Simulation summary

crystal, symmetry, system, theory, remark, result
zinc-blende InP, F-43m, -2% biaxial strain in the (110) plane, Vashishta (force field), -, E_strain 7.788 meV/atom; half-trace of the in-plane stress tensor (compression negative) -2.454 GPa
Ti2Ag, I4/mmm, "+3% biaxial strain in (001), no Poisson relaxation", PBEsol, doubtful, E_strain 21.59 meV/atom